Calculated properties

Within HSE06, P on N's site in free-standing monolayer ZrNCl (β) (remark: a further charge may be stable) is found to have a highest stable charge of 2 e and a lowest stable charge of 0.00 e.
Within DD-RSH-CAM, a Hf_Mg center in ordered Mg0.5Zn0.5Se (P-4m2) (ordered alloy) is found to have a highest stable charge of 2 e and a lowest stable charge of -1 e.
Within r²SCAN+rVV10 with HSE06 band edges, a Sn_Bi center in BiSbTe3 (P2/m) (ordered alloy) (remark: this method missed its lab check) is found to have a highest stable charge of 0.00 e and a lowest stable charge of -1 e.
Interstitial Li in HfZrO4 (P21) (an ordered alloy) was studied in DD-RSH-CAM (remark: the carriers may be the host's own; a lower state may be missing; a further charge may be stable; this method missed its lab check), where its highest stable charge equals 1 e and its lowest stable charge equals 0.00 e.
Within HSE06, a Pb_Al center in ordered In0.125Al0.875N (Cm) (ordered alloy, Wyckoff position 2a, coordinated by 4 N at an average distance of 1.91 Å) (remark: this method missed its lab check) is found to have a highest stable charge of 1 e and a lowest stable charge of -1 e.
Within r²SCAN with HSE06 band edges, interstitial Li in rhombohedral LaAlO3 (R-3c) (remark: a lower state may be missing; a further charge may be stable) is found to have a highest stable charge of 1 e and a lowest stable charge of 0.00 e.
A C_O center in alpha-Ga2O3 was studied in r²SCAN with HSE06 band edges (remark: a further charge may be stable), where its highest stable charge equals 6 e.
Within HSE06, an Au_i center in 3C-CSi (F-43m) (remark: a lower state may be missing; the guest may have taken a host atom's site; this method missed its lab check) is found to have a highest stable charge of 2 e.
Mo on Zn's site in zinc-blende ZnSe (F-43m) was studied in DD-RSH-CAM, where its highest stable charge equals 2 e and its lowest stable charge equals -1 e.
Within DD-RSH-CAM, a Ni_Sn center in inverse spinel O4SnZn2 (P4122) (remark: this method missed its lab check) is found to have a highest stable charge of 2 e and a lowest stable charge of -2 e.
Interstitial Na in Ga7AlAs8 (F-43m) (an ordered alloy) was studied in r²SCAN with HSE06 band edges (remark: a lower state may be missing), where its highest stable charge equals 1 e and its lowest stable charge equals 0.00 e.
A Ba_Ga center in ordered Ga0.5Al0.5Sb (P-4m2) (ordered alloy) was studied in r²SCAN+rVV10 with HSE06 band edges (remark: a further charge may be stable; this method missed its lab check), where its highest stable charge equals 0.00 e and its lowest stable charge equals -1 e.
Within r²SCAN with HSE06 band edges, Se on O's site in Pb2ZrTiO6 (R3m) (on the 9b site with 1 Ti + 1 Zr neighbours at a mean 2.05 Å) (remark: a lower state may be missing; a further charge may be stable) is found to have a highest stable charge of 6 e and a lowest stable charge of 0.00 e.
Within r²SCAN with HSE06 band edges, a Zr_Al center in ordered In0.25Al0.75P (P-43m) (ordered alloy) (remark: a further charge may be stable; this method missed its lab check) is found to have a highest stable charge of 1 e and a lowest stable charge of 0.00 e.
A H_Sb center in ordered AlSb0.125As0.875 (F-43m) (ordered alloy) was studied in DD-RSH-CAM (remark: a further charge may be stable), where its highest stable charge equals 2 e.
Li on Hf's site in HfO2 (Pca21) was studied in HSE06 (remark: the carriers may be the host's own; a charge may not be stable), where its highest stable charge equals 3 e.
Within DD-RSH-CAM, aluminum-site bismuth in alpha-aluminum fluoride (remark: the carriers may be the host's own; a charge may not be stable; a further charge may be stable) is found to have a highest stable charge of 2 e.
Within DD-RSH-CAM, a Ta_Sc center in cubic O3Sc2 (Ia-3) (substitutional on Wyckoff letter d (multiplicity 24), surrounded by 6 oxygen atoms averaging 2.12 Å away) is found to have a highest stable charge of 2 e and a lowest stable charge of -3 e.
Within r²SCAN with HSE06 band edges, interstitial Au in Ga3AlP4 (P-43m) (an ordered alloy) (remark: a lower state may be missing; a further charge may be stable) is found to have a highest stable charge of 1 e and a lowest stable charge of -1 e.
Within DD-RSH-CAM, a W_Pb center in rock-salt PbSe (Fm-3m) (remark: a charge may not be stable; a further charge may be stable; this method missed its lab check) is found to have a highest stable charge of 4 e.
A Sr_Dy center in Dy2O3 (Ia-3) (lattice site of multiplicity 8 and Wyckoff letter a, bonded to 6 O, bond lengths averaging 2.28 Å) was studied in r²SCAN with HSE06 band edges (remark: this method missed its lab check), where its highest stable charge equals 1 e and its lowest stable charge equals -1 e.
Within DD-RSH-CAM, a Pb_As center in α-As2Te3 (C2/m) (4i Wyckoff site, 3 Te neighbours, mean distance 2.67 Å) (remark: a charge may not be stable; a further charge may be stable; this method missed its lab check) is found to have a highest stable charge of 1 e and a lowest stable charge of -1 e.
Cr on Bi's site in Aurivillius-phase SrBi2Ta2O9 (Cmc21) was studied in r²SCAN with HSE06 band edges (remark: a further charge may be stable; this method missed its lab check), where its highest stable charge equals 3 e and its lowest stable charge equals -1 e.
a single fluorine adatom on a free-standing 2H-WS2 monolayer compressed biaxially by 2% was studied in dielectric-dependent range-separated hybrid r²SCAN, where its highest stable charge equals 1 e and its lowest stable charge equals -1 e.
A Pb_Cd center in wurtzite CdSe was studied in HSE06 (remark: a further charge may be stable; a charge may not be stable), where its highest stable charge equals 2 e.
Within HSE06, a Pt_i center in CuAu-ordered Ga0.5Al0.5As (ordered alloy) (remark: a lower state may be missing; a further charge may be stable; this method missed its lab check) is found to have a highest stable charge of 1 e and a lowest stable charge of 0.00 e.
A Re_In center in InSb was studied in r²SCAN+rVV10 with HSE06 band edges (remark: this method missed its lab check), where its highest stable charge equals 1 e and its lowest stable charge equals 0.00 e.
A Br_O center in cubic O3SrTi (Pm-3m) was studied in r²SCAN with HSE06 band edges (remark: a further charge may be stable; this method missed its lab check), where its highest stable charge equals 1 e and its lowest stable charge equals 0.00 e.
Within HSE06, a Co_i center in 1T-HfS2 (P-3m1) (remark: a lower state may be missing; a further charge may be stable; this method missed its lab check) is found to have a highest stable charge of 2 e and a lowest stable charge of 0.00 e.
Within r²SCAN with HSE06 band edges, Sr on Al's site in YAG (Y3Al5O12) (Ia-3d) (on the 16a site with 6 O neighbours at a mean 1.92 Å) (remark: this method missed its lab check) is found to have a highest stable charge of 1 e and a lowest stable charge of -1 e.
Within r²SCAN+rVV10 with HSE06 band edges, interstitial Pt in γ-InSe (R3m) (remark: a lower state may be missing; a charge may not be stable) is found to have a highest stable charge of 1 e and a lowest stable charge of 0.00 e.
A Bi_Cd center in CdTe was studied in HSE06 (remark: a further charge may be stable), where its highest stable charge equals 1 e and its lowest stable charge equals 0.00 e.